Calculated properties

Ba2CuN2 (space group #139) | DFT-LDA | average DOS within approximately ±0.2 eV of the Fermi level 0.729 states/eV per atom
Cu2ZnSnS4 (space group I-4), Mn substituting for Zn, 1 in 4 | r2SCAN meta-GGA | lattice constant a 5.422 Å | c-axis length 10.86 Å | average distance from the impurity site to the 4 nearest atoms 2.397 Å | lattice volume change on a per-atom basis 0.627 %
AlVO4 (space group #63), (110)-oriented surface, 9.1 Å film | LAK (remark: doubtful: it includes the strain energy of another functional's geometry) | E_surf 1.66 J/m2
Sr2PtPd3 (space group #166), neutral interstitial H atom, 24-atom cell, from the pure elements | DFT (PBEsol) | E_form -0.10 eV
HfTa2Mn3, (110)-oriented slab, about 9 Å thick | DFT (PBEsol) | average DOS within approximately ±0.2 eV of the Fermi level 0.925 states/eV per atom | spin polarisation of the electronic states near the Fermi level -33.81 % | largest single-site spin moment (m_max) 1.691 μ_B
HfTaN2 (space group P-3m1), Ti substituting for Hf, 1 in 9 | PET-OMAD-S (machine-learned potential) | energy of substitution -0.40 eV
LiC6 (space group #191), (10-10)-oriented surface, 3.7 Å film | WC (remark: doubtful: it includes the strain energy of another functional's geometry) | E_surf 4.10 J/m2
Ba3Be3AsP2H3 (space group #146) | SCAN+rVV10 | BaBePH–BaBeAsH mixing energy (P3m1 endmembers as reference) -0.072 meV atom⁻¹